YIrAl (space group Pnma)
functional: r2SCAN, from the Fermi surface
mean plasma frequency: 3.48 eV

Ba4Pd3Si5 (space group #25)
functional: r2SCAN, from the Fermi surface
mean plasma frequency: 2.24 eV